First-principles data

Formula; System; Theory; Remark; Result
bare W(110); "reaction Hf(NMe2)4 → Hf(NMe2)3* + NMe2* (Hf(NMe2)4 = tetrakis(dimethylamido)hafnium) at a full inhibitor layer of butanal (bound by butanal → C4H7O* + ½ H2; 4.0 per nm²), 1.48 nm² cell, gas at 10 Pa"; transition-state theory on optB88-vdW//r2SCAN+rVV10; "not checked against measurements; a higher saddle may lie on the way; the inhibitors move aside, over an unknown barrier; with estimated vibrations"; lg(k/s⁻¹) for the reaction starting from the adsorbed state, 250 °C -24.7
amorphous Ga2O3; O atom (bonded to 3 Ga at 1.81 to 2.02 Å), defect-free, quenched sample 2; r2SCAN with semicore states; "such values missed their lab check; a learned potential made the glass"; ¹⁷O quadrupolar coupling constant C_Q 4.61 MHz